First-principles data

| Compound | Case | Theory | Upward displacement of the Al atom at 58.77 fs [Å] | Upward displacement of the Al atom at 75.92 fs [Å] | Upward displacement of the Al atom at 96.04 fs [Å] |
|---|---|---|---|---|---|
| bare AlN(10-10) slab | recoil ejection of Al from the surface, kick 50° from the outward normal at a random open azimuth to the Al atom with 3 Al-N bonds to the surface, 0.21 Å below the highest atom, 0.93 nm² cell at 0 K, single trajectory after a 22.91 eV recoil | r²SCAN molecular dynamics | 3.51 | 4.02 | 4.52 |